DFT results

formula & symmetry & case & theory & remark & result \\
\hline
wz-Al0.75Sc0.25N with a cation-site Y concentration of 8.33% & - & (0001) film, +1% biaxial strain, Al32Sc12Y4N48 SQS cell, homogeneous polarization switching via the h-BN-like structure & GGA-PBEsol & the same calculation in r2SCAN+rVV10 missed its lab check; real films switch at far lower fields & intrinsic coercive field from the path's steepest slope (forward) 18.1 MV/cm; intrinsic coercive field from the path's steepest slope (backward) 16.9 MV/cm \\
Al & No. 225 & Ti–Ti solute pair (both atoms on Al lattice sites), cell with 108 lattice sites, actual separation 4.96 Å, nominal site separation 4.88 Å, 2 mutual host neighbours & RPBE on rescaled r²SCAN geometries & the same calculation in r2SCAN missed its lab check on indium's pairs in Cu and Ag; takes r2SCAN's k-mesh correction, which is too large for this functional & binding energy (positive if they attract) 0.008 eV \\
gaseous ZrCl2(OEt)⁺ & - & singlet, cation of: dichloro(ethoxo)zirconium & ωB97X-D3(BJ) & - & Zr-Cl distance (center to ligand) 2.279 Å; Zr-O distance 1.820 Å; Cl-Zr-Cl angle 112 degrees; Cl-Zr-O angle 109 degrees \\
the gas-phase dissociative ionization e⁻ + ZrHCl → ZrH⁺ + Cl + 2 e⁻ & - & - & CCSD(T)//ωB97X-D3(BJ) & not checked against measurements & thermochemical threshold energy at 0 K 11.86 eV \\
bare Ru(0001) & - & ordered monolayer of the thiol C12H26S (R-SH → RS* + ½ H2, R = dodecyl), 5.29 molecules per nm², 1 per cell & rev-vdW-DF2 & - & number of gauche bonds in the tails 0 per cell; mean number of bonds to the surface 3 per molecule; mean bond length from the molecule's S to the surface's Ru 2.34 Å \\
a 6-atom Rh cluster on bare TiN(100) & - & lowest form found, unreacted with the surface & GGA-PBEsol & the same calculation in r2SCAN+rVV10 missed its lab check; a larger cell may hold a lower, longer shape & binding energy per atom against isolated adatoms (positive if bound) 0.87 eV; energy to detach one atom as an isolated adatom 0.88 eV; energy per atom relative to the bulk metal 1.28 eV; binding energy per atom against free atoms (positive if bound) 5.40 eV; energy to split into adsorbed clusters of 4 and 2 atoms 1.93 eV; energy to split into adsorbed clusters of 3 and 3 atoms 1.98 eV \\
a-In–Ga–Zn–O with cation ratio In:Ga:Zn = 1:2:1 & - & O atom (neighbours Ga at 1.88 Å (which has 5 O), Zn at 1.89 Å (3 O), Zn at 2.11 Å (4 O), In at 2.36 Å (6 O); 2.41 Å from the defect) at an O vacancy holding one H (charge +1; as H on metal; the missing O was bonded to 1 Ga and 3 Zn; nearest metals Zn at 1.7 Å, Zn at 1.9 Å, Zn at 2.1 Å, Ga at 2.7 Å and In at 3.5 Å) & r2SCAN meta-GGA & such values missed their lab check; a learned potential made the glass; the sign means little, as η is near 1 & quadrupole coupling C_Q of ¹⁷O 2.96 MHz; field-gradient asymmetry η 0.86 \\
the reaction SiCl2N(CH3)2* → N(CH3)2* + SiCl2* on Si-terminated TiSi(210) (axes b < c < a) & - & - & r²SCAN+rVV10//rev-vdW-DF2 & the same calculation in rev-vdW-DF2 missed its lab check & activation barrier from the adsorbed reactant 0.86 eV \\